1. non-crystalline SiO2 with 4.1 surface OH groups per square nanometer, reaction O-H* + Ru(EtCp)2 → O-Ru(EtCp)* + EtCpH (Ru(EtCp)2 = bis(ethylcyclopentadienyl)ruthenium) at a full inhibitor layer of acetic acid (bound by AcOH + OH* → C2H3O2* + H2O; 3.4 per nm²), less one molecule per cell,, in-plane cell area 1.45 nm²: optB88-vdW//r2SCAN+rVV10 (remark: not checked against measurements; one patch of a glass that a learned potential made; the slab has a lower form) ΔE‡ relative to the separated reactants 0.74 eV, ETS − EIS, with the adsorbed state as initial state (IS) 1.77 eV, reaction energy to the adsorbed products, relative to the separated reactants 0.02 eV, reaction energy between isolated reactants and isolated products 1.40 eV
2. the reaction SiF4* → SiF3* + F* on Ni/Si-terminated NiSi(111): RPBE//rev-vdW-DF2 (remark: not checked against measurements) surface reaction energy ΔE, each adsorbate in its own cell -0.91 eV
3. the gas-phase dissociative ionization e⁻ + Si(OMe)4 → Si(OMe)3 + OCH3⁺ (rearranged) + 2 e⁻: CCSD(T)//ωB97X-D3(BJ) (remark: not checked against measurements) thermochemical threshold at 0 K 12.57 eV
4. Ge-H bond oxidation by H2O2 in water (SiGe cluster model Ge(SiH3)2(OH)-H), 3 additional explicit water molecules, 1 M etchant, single-step oxidation: r2SCAN-D4/SMD//B3LYP-D4 (remark: this method missed its lab check) G(reactant complex) − G(separated reactants) at 25 °C 15.1 kJ mol⁻¹, ΔG‡ vs separated reactants (Ge–O and H–O formation, Ge–H and O–O cleavage, transfer of 3 H, 25 °C) 77.3 kJ mol⁻¹, ΔG(separated reactants → product complex) at 25 °C -365.4 kJ mol⁻¹
5. reaction Ru(chd)(CO)3* → Ru(CO)3* + chd* on Ru(0001) precovered with 7.5 NH per nm², 1.59 nm² cell, chd: 1,3-cyclohexadiene: harmonic transition-state theory on optB88-vdW//rev-vdW-DF2 (remark: the same calculation in rev-vdW-DF2 missed its lab check on clean surfaces' barriers; only an estimate, as no saddle converged; may be too fast, as any rise to the separated fragments isn't counted) log10 of the rate constant of the forward reaction in s⁻¹ at 200 °C -2.2, log10 of the rate constant of the forward reaction in s⁻¹ at 300 °C 0.9, log10 of the rate constant of the forward reaction in s⁻¹ at 400 °C 3.1, decadic logarithm of the reactive sticking coefficient at 300 °C in the absence of blocking by the layer 0.0
6. gas-phase dissociative ionization e⁻ + InH(OEt) → InH⁺ + OEt + 2 e⁻: PBE0-D3(BJ)//ωB97X-D3(BJ) (remark: not checked against measurements; a structure keeps a stray imaginary mode) thermochemical threshold at 0 K 9.65 eV
7. antipolar orthorhombic HfO2 (space group Pbca) in which aluminum and scandium substitute for 3.12% and 3.12% of the cations, respectively, and 1.56% of the oxygen sites are left empty to compensate, cell and ions relaxed to zero stress, single Hf30AlScO63 SQS cell: DFT (LDA) (remark: not checked against measurements) ΔE relative to the polar Pca2_1 phase -14.8 meV per formula unit
8. low-density a-InGaZnO4 (ρ = 4.75 g/cm³), O atom (neighbours Zn at 1.83 Å (which has 3 O), Ga at 1.88 Å (4 O), In at 2.08 Å (4 O); 3.21 Å from the defect) at an O vacancy (charge +2; the missing O was bonded to 2 In and 1 Zn; nearest metals Zn at 2.4 Å, Zn at 2.8 Å, In at 2.9 Å, Ga at 3.9 Å and Zn at 4.0 Å), smeared by 1 eV, energy axis anchored to the peak position measured for ZnO: r2SCAN with a full core hole (remark: such values missed their lab check; a learned potential made the glass; includes a lasting rearrangement of the glass) O K-edge absorption onset at a cross section of 0.25 Mb 531.91 eV, O K-edge XAS centroid (528–548 eV) 538.82 eV, O K-edge XANES peak energy (peak 1 of 4) 533.0 eV, E_peak (O K-edge XAS, 2nd of 4 peaks) 536.8 eV, energy position of peak 3 of 4 in the O K-edge absorption spectrum 542.5 eV, position of the 4th of 4 absorption peaks at the O K edge 546.5 eV
9. GaN, complex formed by a Ga monovacancy and interstitial H, total magnetic moment 2 μB for q = 0 and 1 μB for q = -1: DFT-HSE06 (remark: the spin is unsure; such values missed their lab check) emission linewidth at 0 K for hole capture by the -1 charge state 0.32 eV
10. extra Al atom adsorbed on the terminating Al/Rh layer of CsCl-type RhAl(110), unreconstructed: DFT-r2SCAN (remark: this method missed its lab check on pure metals' adatoms; uses lower magnetic states in which it wasn't relaxed) migration barrier along [001] 0.76 eV, Q∥ (E_f + Em) for diffusion parallel to [001], stoichiometric crystal at 300 °C 1.57 eV, activation energy for migration across [001] 0.79 eV, E_f + Em, diffusion ⊥ [001], stoichiometric, 300 °C 1.60 eV
11. hydroxylated monoclinic HfO2(001) slab carrying 7.6 bridging OH groups per square nanometer, band of the rock of CH3 bonded to Si (mixed with the antisymmetric Si-C stretch of CH3 bonded to Si; the 2nd highest in wavenumber of 3 such; 2 modes per cell) at the reacting site after the step O-H* + SiMe3(NMe2) → O-SiMe3* + HNMe2, 1.1 nm² per periodic cell: rev-vdW-DF2 (remark: not checked against measurements; the product may have lower forms) per-cell infrared absorption intensity for light polarized normal to the surface 9.3 km/mol
12. Al(C2H5)3F* + IrF5* → Al(C2H5)2F* + Ir(C2H5)F5* on IrAl(110) (Al/Ir termination): RPBE//rev-vdW-DF2 (remark: this method puts whole depositions too far uphill; a bond is so stretched that an adsorbate may be little more than its pieces) surface reaction energy ΔE, each adsorbate in its own cell -0.34 eV